DFT results

## La₄Ca₃(101) surface (I4/mmm), film thickness 3.7 Å
SOGGA results
remark: doubtful: the cells may differ in a second way, such as a distortion that only some of them made, so their differences needn't come from the stated change
work function: 2.86 eV

## ScGeSe (P4/nmm), (100) surface, 11.0 Å film
r2SCAN+rVV10 results
work function: 4.48 eV

## Au₄BaAs₂(100) surface (C2/m), film thickness 12.0 Å
DFT-HSE06 results
work function: 3.95 eV

## CdLu, (110)-cut slab, roughly 13 Å in thickness, outermost Cd sites occupied by In
HISS+SOC results
work function: 4.06 eV

## Ag₃BaSb₂(100) surface (C2/m), film thickness 7.9 Å
DFT (LDA) results
work function: 3.44 eV

## AlFe₅Si₄(101) surface (P4/mmm), film thickness 8.1 Å
DFT-r2SCAN results
remark: doubtful: this method may have relaxed the cell to another structure than the given one
work function: 4.77 eV

## PtGe₂(110) surface (Pnnm), film thickness 4.2 Å
DFT-PBEsol results
work function: 4.91 eV

## AlAg₄(110) surface (I4/m), film thickness 4.5 Å
DFT-PBEsol results
work function: 4.14 eV

## SrRu2SiP (I4mm), (100) surface, 8.2 Å film
DFT-r2SCAN results
work function: 3.88 eV

## Co₂HfP₂(112̄0) surface (P3̄m1), film thickness 12.7 Å
DFT-HSE06 results
work function: 4.49 eV

## ordered IrIn₀.₂Ga₀.₈(110) surface (P4/mmm), film thickness 4.2 Å
DFT-PBEsol results
work function: 4.81 eV

## Nb₂Ta₂CN(112̄0) surface (P3m1), film thickness 4.7 Å
HISS results
work function: 3.48 eV